Calculated properties

When polar orthorhombic (Pca2_1) Hf₀.₅Zr₀.₅O₂, Al on 3.12% of cation sites, Y on 3.12% of cation sites, compensating O vacancies on 1.56% of O sites (stress-free, one quasi-random Hf15Zr15AlYO63 cell) is calculated with r²SCAN+rVV10, the mean Born effective charge of Al is 3.09 e, the mean Born effective charge of Hf is 5.21 e, the mean Born effective charge of Zr is 5.29 e, the mean Born effective charge of Y is 3.99 e and the mean Born effective charge of O is -2.61 e.
When boron-doped wurtzite AlN (6.25% of cation sites) (stress-free, one quasi-random Al45B3N48 cell) is calculated with r²SCAN+rVV10, the mean Born effective charge of Al (perpendicular to c) is 2.53 e, the mean Born effective charge of Al (along c) is 2.69 e, the mean Born effective charge of B (perpendicular to c) is 2.38 e, the mean Born effective charge of B (along c) is 2.35 e, the mean Born effective charge of N (perpendicular to c) is -2.52 e and the mean Born effective charge of N (along c) is -2.67 e.
We ran r²SCAN+rVV10 on wurtzite Al₀.₆₇Sc₀.₃₃N co-doped with Mg (4.17% of cation sites) and Si (4.17% of cation sites) (stress-free, one quasi-random Al28Sc16Si2Mg2N48 cell) and found that its mean Born effective charge of Al (perpendicular to c) is 2.65 e, its mean Born effective charge of Al (along c) is 2.77 e, its mean Born effective charge of Sc (perpendicular to c) is 2.97 e, its mean Born effective charge of Sc (along c) is 3.22 e, its mean Born effective charge of Si (perpendicular to c) is 3.19 e and its mean Born effective charge of Si (along c) is 3.47 e.
We ran r²SCAN+rVV10 on monoclinic (P21/c) Hf0.5Zr0.5O2 with Al on 6.25% of the cation sites and Ta on 6.25% of the cation sites (stress-free, one quasi-random Hf14Zr14Al2Ta2O64 cell) and found that its mean Born effective charge of Al is 3.50 e, its mean Born effective charge of Hf is 5.16 e, its mean Born effective charge of Zr is 5.24 e, its mean Born effective charge of Ta is 6.27 e and its mean Born effective charge of O is -2.58 e.
When wurtzite Al0.67Sc0.33N with Ca on 4.17% of the cation sites and Ti on 4.17% of the cation sites (stress-free, one quasi-random Al28Sc16Ti2Ca2N48 cell) is calculated with r²SCAN+rVV10, the mean Born effective charge of Al (perpendicular to c) is 2.68 e, the mean Born effective charge of Al (along c) is 2.78 e, the mean Born effective charge of Sc (perpendicular to c) is 3.00 e, the mean Born effective charge of Sc (along c) is 3.28 e, the mean Born effective charge of Ti (perpendicular to c) is 3.50 e and the mean Born effective charge of Ti (along c) is 4.09 e.
We ran r²SCAN+rVV10 on wurtzite AlN with Gd on 33.3% of the cation sites ((0001) film at +3% biaxial strain, one quasi-random Al32Gd16N48 cell) and found that its mean Born effective charge of Al (perpendicular to c) is 2.66 e, its mean Born effective charge of Al (along c) is 2.77 e, its mean Born effective charge of Gd (perpendicular to c) is 3.16 e, its mean Born effective charge of Gd (along c) is 3.49 e, its mean Born effective charge of N (perpendicular to c) is -2.83 e and its mean Born effective charge of N (along c) is -3.01 e.
When P42/nmc ZrO₂ containing 6.25 cation% Al, 3.12 cation% Ge and compensating vacancies on 1.56% of O sites (stress-free, one quasi-random Zr29Al2GeO63 cell) is calculated with r²SCAN+rVV10 (remark: the tetragonal cell is distorted, and is tetragonal only on average), the mean Born effective charge of Al is 3.12 e, the mean Born effective charge of Zr is 5.36 e, the mean Born effective charge of Ge is 3.96 e and the mean Born effective charge of O is -2.63 e.
When wurtzite-type Al₀.₆₇Sc₀.₃₃N doped with hafnium on 2.08% of the cation sites and carbon on 2.08% of the anion sites (stress-free, one quasi-random Al31Sc16HfCN47 cell) is calculated with r²SCAN+rVV10, the mean Born effective charge of Al (perpendicular to c) is 2.64 e, the mean Born effective charge of Al (along c) is 2.75 e, the mean Born effective charge of Sc (perpendicular to c) is 3.02 e, the mean Born effective charge of Sc (along c) is 3.31 e, the mean Born effective charge of Hf (perpendicular to c) is 3.38 e and the mean Born effective charge of Hf (along c) is 3.96 e.
We ran r²SCAN+rVV10 on wurtzite AlN co-doped with Mg (16.7% of cation sites) and Si (16.7% of cation sites) ((0001) film at -3% biaxial strain, one quasi-random Al32Mg8Si8N48 cell) and found that its mean Born effective charge of Al (perpendicular to c) is 2.54 e, its mean Born effective charge of Al (along c) is 2.68 e, its mean Born effective charge of Mg (perpendicular to c) is 1.82 e, its mean Born effective charge of Mg (along c) is 1.93 e, its mean Born effective charge of Si (perpendicular to c) is 3.08 e and its mean Born effective charge of Si (along c) is 3.19 e.
When wurtzite AlN co-doped with Mg (16.7% of cation sites) and Hf (16.7% of cation sites) ((0001) film at -1% biaxial strain, one quasi-random Al32Mg8Hf8N48 cell) is calculated with r²SCAN+rVV10, the mean Born effective charge of Al (perpendicular to c) is 2.60 e, the mean Born effective charge of Al (along c) is 2.72 e, the mean Born effective charge of Mg (perpendicular to c) is 1.84 e, the mean Born effective charge of Mg (along c) is 2.01 e, the mean Born effective charge of Hf (perpendicular to c) is 3.55 e and the mean Born effective charge of Hf (along c) is 3.93 e.
We ran r²SCAN+rVV10 on yttrium-doped wurtzite Al₀.₇₅Sc₀.₂₅N (8.33% of cation sites) ((0001) film at -2% biaxial strain, one quasi-random Al32Sc12Y4N48 cell) and found that its mean Born effective charge of Al (perpendicular to c) is 2.62 e, its mean Born effective charge of Al (along c) is 2.72 e, its mean Born effective charge of Y (perpendicular to c) is 3.24 e, its mean Born effective charge of Y (along c) is 3.31 e, its mean Born effective charge of Sc (perpendicular to c) is 3.04 e and its mean Born effective charge of Sc (along c) is 3.22 e.
We ran r²SCAN+rVV10 on wurtzite AlN with Mg on 4.17% of the cation sites and Hf on 4.17% of the cation sites (stress-free, one quasi-random Al44Mg2Hf2N48 cell) and found that its mean Born effective charge of Al (perpendicular to c) is 2.55 e, its mean Born effective charge of Al (along c) is 2.71 e, its mean Born effective charge of Mg (perpendicular to c) is 1.83 e, its mean Born effective charge of Mg (along c) is 1.94 e, its mean Born effective charge of Hf (perpendicular to c) is 3.39 e and its mean Born effective charge of Hf (along c) is 3.92 e.
When columnar-ordered In-substituted wurtzite AlN (In on 25% of cation sites, filled columns parallel to the c axis) (stress-free, Al36In12N48 cell) is calculated with r²SCAN+rVV10, the mean Born effective charge of Al (perpendicular to c) is 2.58 e, the mean Born effective charge of Al (along c) is 2.64 e, the mean Born effective charge of In (perpendicular to c) is 2.66 e, the mean Born effective charge of In (along c) is 3.04 e, the mean Born effective charge of N (perpendicular to c) is -2.60 e and the mean Born effective charge of N (along c) is -2.74 e.
When wurtzite AlN co-doped with Zn (16.7% of cation sites) and Zr (16.7% of cation sites) ((0001) film at -2% biaxial strain, one quasi-random Al32Zn8Zr8N48 cell) is calculated with r²SCAN+rVV10, the mean Born effective charge of Al (perpendicular to c) is 2.64 e, the mean Born effective charge of Al (along c) is 2.74 e, the mean Born effective charge of Zn (perpendicular to c) is 1.78 e, the mean Born effective charge of Zn (along c) is 1.94 e, the mean Born effective charge of Zr (perpendicular to c) is 3.98 e and the mean Born effective charge of Zr (along c) is 4.22 e.
We ran r²SCAN+rVV10 on gadolinium-doped wurtzite Al₀.₇₅Sc₀.₂₅N (2.08% of cation sites) (stress-free, one quasi-random Al35Sc12GdN48 cell) and found that its mean Born effective charge of Al (perpendicular to c) is 2.62 e, its mean Born effective charge of Al (along c) is 2.74 e, its mean Born effective charge of Sc (perpendicular to c) is 2.99 e, its mean Born effective charge of Sc (along c) is 3.25 e, its mean Born effective charge of Gd (perpendicular to c) is 3.19 e and its mean Born effective charge of Gd (along c) is 3.23 e.
We ran r²SCAN+rVV10 on cation-codoped polar orthorhombic HfO₂ containing Al (6.25% of cation sites) and V (6.25% of cation sites) (stress-free, one quasi-random Hf28Al2V2O64 cell) and found that its mean Born effective charge of Al is 3.49 e, its mean Born effective charge of Hf is 5.23 e, its mean Born effective charge of V is 5.64 e and its mean Born effective charge of O is -2.57 e.